First-principles data

ordered Sn0.5Ge0.5TeSe, sheet
functional: PET-OMat-S (machine-learned potential)
energy of mixing from SnGeSe4 and SnGeTe4 as such sheets: 29.34 meV/atom